First-principles data

When Se4SrY2 (space group Pnma, No. 62) is calculated with r2SCAN and r2SCAN+rVV10, the static dielectric constant is 15.6. We ran r2SCAN+U+rVV10 and HSE06 on Al2Cl8V (space group C2/c, No. 15) and found that its static dielectric constant is 3.8. We ran r2SCAN and r2SCAN+rVV10 on AlSiSe (space group R-3m) and found that its static dielectric constant is 8.6. We ran r2SCAN+U and HSE06 on B6MnO18Sr6Y (space group P-1, No. 2) and found that its static dielectric constant is 10.5.